DFT results

| Crystal | Space group | Method | abs. cross section per particle volume (small sphere in water, 400–700 nm) [μm²/μm³] | abs. cross section per particle volume (small sphere in water, 700–1350 nm) [μm²/μm³] |
|---|---|---|---|---|
| Rh2AlSi | Cmcm | r2SCAN meta-GGA | 16 | 9.3 |
| hexagonal HfRhSn | P-62c | r2SCAN meta-GGA | 10 | 3.2 |
| La2Pt2Ge | Immm | r2SCAN meta-GGA | 15 | 4.8 |
| TiFe6Si5 | Immm | r2SCAN meta-GGA | 7.1 | 2.9 |
| orthorhombic Pd3Ge | Pnma | r2SCAN meta-GGA | 17 | 4.4 |
| rhombohedral Mg6Cu7 | R-3m | r2SCAN meta-GGA | 17 | 2.5 |
| orthorhombic InBi3 | C222 | r2SCAN+rVV10 | 9.4 | 1.5 |
| cubic BaMnGa3 | Pm-3m | r2SCAN meta-GGA | 11 | 4.7 |
| Sc2AgSn4 | I4/mmm | r2SCAN meta-GGA | 15 | 4.4 |
| tetragonal TlAg2InSe4 | I-4 | r2SCAN+rVV10 | 12 | 4.0 |
| rhombohedral ordered PdIn0.25Ga0.75 | R3 | r2SCAN meta-GGA | 15 | 5.7 |
| orthorhombic Hf7Co2Bi2 | Imm2 | r2SCAN meta-GGA | 13 | 5.4 |